DFT results

When bulk NbO2 (I41/a) is measured, the band gap is 0.88 eV. PBEsol predicts that the (010) surface of NbO2 [P-1] (8.6 Å film) has a calculated band gap of 0.00 eV.